DFT results

With r²SCAN, we obtain for yttrium oxytelluride (I4/mmm) a heat of formation of -3.25 eV/atom.